Simulation summary

Crystal; Symmetry; System; Theory; Remark; Seebeck coefficient at 900 K (doping 1e+18 per cm³) [μV/K]; Seebeck coefficient at 900 K (doping 1e+19 per cm³) [μV/K]; Seebeck coefficient at 900 K (doping 1e+20 per cm³) [μV/K]; Seebeck coefficient at 900 K (doping 1e+21 per cm³) [μV/K]
SnLa2S5; Pbam, No. 55; hole transport; r2SCAN + SOC; The undoped crystal's own electrons and holes change the coefficient by 10 μV/K or more up to 10¹⁸ per cm³ at 300 K, up to 10¹⁹ at 600 K and up to 10²⁰ at 900 K, and the second set's often at heavier doping and lower temperature too. Those values, of which some even have their sign reversed, hang on the gap, and on giving electrons and holes the same relaxation time. r2SCAN usually makes a gap too narrow. HSE06 gives these bands a gap of 0.60 eV; -69; -12; 233; 118